DFT-r2SCAN predicts that orthorhombic SrIrZn2 intermetallic (Cmcm) has a width of the energy range where the principal components of Re ε differ in sign of 0.00 eV and an absorptive part ε2 of the interband dielectric function averaged from 800 to 2500 nm of 24.

DFT-r2SCAN gives Ca2PtGa3 (Cm) a width of the energy range where the principal components of Re ε differ in sign of 0.00 eV and an absorptive part ε2 of the interband dielectric function averaged from 800 to 2500 nm of 36.

DFT-r2SCAN gives LaPO (Cmcm) a width of the energy range where the principal components of Re ε differ in sign of 1.51 eV and an absorptive part ε2 of the interband dielectric function averaged from 800 to 2500 nm of 11.

DFT-r2SCAN predicts that hexagonal VCo4Pt intermetallic (P6/mmm) has a width of the energy range where the principal components of Re ε differ in sign of 0.00 eV and an absorptive part ε2 of the interband dielectric function averaged from 800 to 2500 nm of 42.

DFT-r2SCAN gives tetragonal CaNi2Cu4 intermetallic (I4/mmm) a width of the energy range where the principal components of Re ε differ in sign of 0.00 eV and an absorptive part ε2 of the interband dielectric function averaged from 800 to 2500 nm of 43.

DFT-r2SCAN gives monoclinic Ti2Nb3Mo2 intermetallic (C2/m) a width of the energy range where the principal components of Re ε differ in sign of 0.00 eV and an absorptive part ε2 of the interband dielectric function averaged from 800 to 2500 nm of 61.

DFT-r2SCAN predicts that orthorhombic Ca6AuIn5 intermetallic (Cmmm) has a width of the energy range where the principal components of Re ε differ in sign of 0.00 eV and an absorptive part ε2 of the interband dielectric function averaged from 800 to 2500 nm of 20.

DFT-r2SCAN predicts that rhombohedral La2MnAl3 intermetallic (R-3m) has a width of the energy range where the principal components of Re ε differ in sign of 0.00 eV and an absorptive part ε2 of the interband dielectric function averaged from 800 to 2500 nm of 46.

DFT-r2SCAN gives MnFeZn2 (Cmmm) a width of the energy range where the principal components of Re ε differ in sign of 0.00 eV and an absorptive part ε2 of the interband dielectric function averaged from 800 to 2500 nm of 26.

DFT-r2SCAN gives monoclinic Ta2Nb5W5 intermetallic (C2/m) a width of the energy range where the principal components of Re ε differ in sign of 0.00 eV and an absorptive part ε2 of the interband dielectric function averaged from 800 to 2500 nm of 34.

DFT-r2SCAN predicts that tetragonal ordered Hf0.25Zr0.5Ti0.25 (I-4m2) has a width of the energy range where the principal components of Re ε differ in sign of 0.00 eV and an absorptive part ε2 of the interband dielectric function averaged from 800 to 2500 nm of 40.

DFT-r2SCAN predicts that orthorhombic YAg2Zn5 intermetallic (Immm) has a width of the energy range where the principal components of Re ε differ in sign of 0.00 eV and an absorptive part ε2 of the interband dielectric function averaged from 800 to 2500 nm of 50.

DFT-r2SCAN predicts that orthorhombic BaLaZn4 intermetallic (Imm2) has a width of the energy range where the principal components of Re ε differ in sign of 0.00 eV and an absorptive part ε2 of the interband dielectric function averaged from 800 to 2500 nm of 47.

DFT-r2SCAN predicts that trigonal LaAg8Sn3 intermetallic (P3m1) has a width of the energy range where the principal components of Re ε differ in sign of 0.00 eV and an absorptive part ε2 of the interband dielectric function averaged from 800 to 2500 nm of 64.

DFT-r2SCAN predicts that tetragonal strontium platinum indium germanide SrPt2InGe (P4/nmm) has a width of the energy range where the principal components of Re ε differ in sign of 0.00 eV and an absorptive part ε2 of the interband dielectric function averaged from 800 to 2500 nm of 33.

DFT-r2SCAN predicts that hexagonal Y3IrPtIn3 intermetallic (P-6) has a width of the energy range where the principal components of Re ε differ in sign of 0.00 eV and an absorptive part ε2 of the interband dielectric function averaged from 800 to 2500 nm of 44.

DFT-r2SCAN predicts that orthorhombic La3Zn intermetallic (Immm) has a width of the energy range where the principal components of Re ε differ in sign of 0.00 eV and an absorptive part ε2 of the interband dielectric function averaged from 800 to 2500 nm of 43.

DFT-r2SCAN predicts that La2Mg3Pt2Al (Cm) has a width of the energy range where the principal components of Re ε differ in sign of 0.00 eV and an absorptive part ε2 of the interband dielectric function averaged from 800 to 2500 nm of 35.

DFT-r2SCAN predicts that monoclinic La2IrZn2 intermetallic (C2/m) has a width of the energy range where the principal components of Re ε differ in sign of 0.00 eV and an absorptive part ε2 of the interband dielectric function averaged from 800 to 2500 nm of 37.

r2SCAN+rVV10 predicts that trigonal La6Co2Pd intermetallic (P-31m) has a width of the energy range where the principal components of Re ε differ in sign of 0.00 eV and an absorptive part ε2 of the interband dielectric function averaged from 800 to 2500 nm of 39.

DFT-r2SCAN predicts that tetragonal barium platinum copper germanide Ba2Pt3CuGe4 (P-4m2) has a width of the energy range where the principal components of Re ε differ in sign of 0.00 eV and an absorptive part ε2 of the interband dielectric function averaged from 800 to 2500 nm of 34.

DFT-r2SCAN predicts that tetragonal Ba5AuIn4 intermetallic (P4/mmm) has a width of the energy range where the principal components of Re ε differ in sign of 0.00 eV and an absorptive part ε2 of the interband dielectric function averaged from 800 to 2500 nm of 27.

DFT-r2SCAN gives tetragonal NiCaGeH (P4/nmm) a width of the energy range where the principal components of Re ε differ in sign of 0.75 eV and an absorptive part ε2 of the interband dielectric function averaged from 800 to 2500 nm of 9.8.

DFT-r2SCAN gives tetragonal strontium gold indium silicide Sr2Au4InSi3 (P-4m2) a width of the energy range where the principal components of Re ε differ in sign of 0.00 eV and an absorptive part ε2 of the interband dielectric function averaged from 800 to 2500 nm of 22.

DFT-r2SCAN gives orthorhombic Hf3Cu6Ga5 intermetallic (Immm) a width of the energy range where the principal components of Re ε differ in sign of 0.00 eV and an absorptive part ε2 of the interband dielectric function averaged from 800 to 2500 nm of 39.

DFT-r2SCAN gives tetragonal AuSn3 intermetallic (I-42m) a width of the energy range where the principal components of Re ε differ in sign of 0.00 eV and an absorptive part ε2 of the interband dielectric function averaged from 800 to 2500 nm of 101.

DFT-r2SCAN gives Fe3GaAs (P-6m2) a width of the energy range where the principal components of Re ε differ in sign of 0.00 eV and an absorptive part ε2 of the interband dielectric function averaged from 800 to 2500 nm of 25.

DFT-r2SCAN predicts that TiTaNiPd (P4mm) has a width of the energy range where the principal components of Re ε differ in sign of 0.00 eV and an absorptive part ε2 of the interband dielectric function averaged from 800 to 2500 nm of 36.

DFT-r2SCAN predicts that La2Mg3In4 (Cmce) has a width of the energy range where the principal components of Re ε differ in sign of 0.00 eV and an absorptive part ε2 of the interband dielectric function averaged from 800 to 2500 nm of 45.

DFT-r2SCAN predicts that rhombohedral lanthanum germanide LaGe3 (R-3m) has a width of the energy range where the principal components of Re ε differ in sign of 0.00 eV and an absorptive part ε2 of the interband dielectric function averaged from 800 to 2500 nm of 57.

DFT-r2SCAN predicts that monoclinic CaPtAl11 intermetallic (C2/m) has a width of the energy range where the principal components of Re ε differ in sign of 0.00 eV and an absorptive part ε2 of the interband dielectric function averaged from 800 to 2500 nm of 82.

DFT-r2SCAN gives orthorhombic LaSc3Al4 intermetallic (Pmma) a width of the energy range where the principal components of Re ε differ in sign of 0.00 eV and an absorptive part ε2 of the interband dielectric function averaged from 800 to 2500 nm of 35.